DFT results

| Compound | Case | Theory | Remark | Ea(from adsorbed state, 250 °C) in the Arrhenius rate law [eV] | log10(k/s⁻¹) from the adsorbed state at 250 °C | log kb (base 10, backward reaction, s⁻¹) at 250 °C | Decadic logarithm of the reaction probability per incident molecule at 250 °C |
|---|---|---|---|---|---|---|---|
| methylated amorphous SiO2 (a model of SiOCH), with 2.8 Si-CH3 and 1.4 OH per nm² | reaction O-H* + CoCp(CO)2 → O-Co(CO)2* + CpH (CoCp(CO)2 = dicarbonyl(cyclopentadienyl)cobalt), 1.45 nm² cell, gas at 10 Pa | transition-state theory on ωB97M-V//r²SCAN+rVV10 | r2SCAN+rVV10 missed its lab check on sticking probabilities; one patch of a glass that a learned potential made; the slab may have a lower form | 1.86 | -5.3 | 8.4 | -16.2 |